DFT results

ωB97X predicts that Li2TeIBr5 (Cm) has a theoretical energy band gap of 6.7 eV.

PBEsol+DMFT gives VHfI6 (C2/m) (ε_biax = +1.5% in the (0001) plane) a theoretical energy band gap of 1.5 eV.